Calculated properties

r2SCAN meta-GGA run on La4S2TeSeH4 [C2/m] finished: average bond length from Se to its 12 closest atoms = 3.190 Å, average bond length from Te to its 12 closest atoms = 3.209 Å